Computed values

[DFT-HSE06] Ca1 S6 Sc2 Ti1 (space group C2/m): calculated band gap = 1.68 eV
[r2SCAN+D4] Sb2Te3 (space group P21/m): density = 6.61 g/cm³, energy above competing phases = 122 meV/atom, states at Fermi level = 0.42 per eV per atom [experiment: Sb2Te3 (rhombohedral, R-3m): density = 6.52 g/cm³ (298 K)]
[DFT-HSE06] Cl6 Cu2 Ti1 (space group P-3): calculated least direct gap = 1.97 eV
[DFT-r2SCAN] ordered CuFeTe0.5S1.5 (space group C2): density = 4.86 g/cm³, energy above competing phases = 39 meV/atom, cohesive energy = 3.94 eV/atom